First-principles data

At the PBEsol level, elemental tantalum (#229) (-1% isotropic strain within the (001) plane) shows a resistivity times mean free path, ρλ (in the basal plane) of 4.047 10⁻¹⁶ Ω m², a resistivity times mean free path, ρλ (along c) of 4.242 10⁻¹⁶ Ω m², an energy relative to the unstrained cell of 2.822 meV/atom and a mean in-plane stress, positive in tension of -2.576 GPa.